Simulation summary

Task: estimate the HSE06 (relaxed in HSE06) result for a single F-for-O substitution in an amorphous InGaZnO4 model obtained by cooling at 3 K ps⁻¹ (at an O site with original In–O bond lengths of 2.06, 2.09 and 2.10 Å, E_F at the CBM, referenced to ½F2 and ½O2) (remark: a learned potential made the glass; not checked against measurements; one site in one model).
Answer: ΔE_f (charge +1) -0.84 eV and ΔE_f (charge -1) -0.31 eV

Task: estimate the r²SCAN result for the Mo atom adsorbed on the (111) surface of bcc Mo (unreconstructed surface, larger 135-site supercell) (remark: not checked against measurements; this ideal face wouldn't be stable in equilibrium; uses lower magnetic states in which it wasn't relaxed).
Answer: formation energy, with the bulk as the reference state 0.21 eV